DFT results

According to r2SCAN ΔSCF on r2SCAN+rVV10 geometries, a P atom (bonded to 3 H, and to Si of the surface) of intact adsorbed PH3 on adsorbate-free β-Si3N4(10-10) (coverage 0.76 per nm²) (remark: not checked against measurements) has a core-level P 2p3/2 binding-energy shift (relative to P bonded to 3 H in gaseous PH3) of 1.93 eV, an initial-state part of the P 2p3/2 shift (relative to P bonded to 3 H in gaseous PH3) of 3.62 eV and a final-state (screening) part of the P 2p3/2 shift (relative to P bonded to 3 H in gaseous PH3) of -1.69 eV.